Calculated properties

Compound; Symmetry; Case; Method; Average distance from Zr to its 6 nearest neighbors [Å]
ZrTiO4; Pmmm, No. 47; superlattice with a 1 + 1 repeat; HSE06; 2.062
Hf2Zr2S7Te; Cm; -; r2SCAN+D3(BJ); 2.592